First-principles data

SevenNet-0+D3(BJ) (machine-learned potential) predicts that Sn2GeSi (P2_1/m) has a V/N of 27.8 Å³ per atom.

r2SCAN+D3(BJ) gives BaCa2La3Ge3Sn3 (C2) a V/N of 29.5 Å³ per atom.

SevenNet-0 (machine-learned potential) predicts that barium gold germanide (BaAuGe2) (Cmcm) has a V/N of 25.4 Å³ per atom.

hybrid DFT (HSE06) gives Zn5S2SeTe2 (Cm) a V/N of 23.9 Å³ per atom.

r2SCAN+D3(BJ)-ATM predicts that Hf2CN (I4_1/amd) has a V/N of 12.0 Å³ per atom.

DFT (LDA) predicts that Ti8Si2C3N (Cm) has a V/N of 12.0 Å³ per atom.

DFT (r2SCAN) gives Sn4S7O (R3) a V/N of 19.7 Å³ per atom.

SevenNet-l3i5 (machine-learned potential) predicts that Sc3Pt2 (P-3m1) has a V/N of 21.1 Å³ per atom.

SevenNet-0 (machine-learned potential) gives the Pt-Rh-Ni compound PtRh4Ni3 (Pmm2) a V/N of 13.4 Å³ per atom.

DFT (r2SCAN) gives SrCaRhAgN (Pmmm) a V/N of 20.7 Å³ per atom.

hybrid DFT (HSE06) predicts that the Ir-Rh-Zn-Al compound IrRhZnAl (P-43m) has a V/N of 13.3 Å³ per atom.

MACE-MPA-0 (machine-learned potential) gives yttrium nickel antimonide (YNi2Sb2) (P4/nmm) a V/N of 19.6 Å³ per atom.

DFT-PBEsol gives the Ca-Mg-Ag-Au compound CaMgAgAu4 (I-4m2) a V/N of 18.9 Å³ per atom.

r2SCAN+D3(BJ) predicts that MoWSe2Te2 (C2/m) has a V/N of 22.9 Å³ per atom.

DFT (r2SCAN) predicts that the Ir-Pt-Al compound Ir3PtAl4 (Pmmm) has a V/N of 13.7 Å³ per atom.

DFT (r2SCAN) predicts that Sn4SiCGe4 (P1) has a V/N of 23.9 Å³ per atom.